First-principles data

With GGA-PBE, we obtain for cubic ordered TlBr<sub>0.75</sub>Cl<sub>0.25</sub> [No. 221] (remark: doubtful: it includes the strain energy of another functional's geometry) a mixing energy relative to TlBr and TlCl in the Fm-3m structure of 4.616 meV atom⁻¹.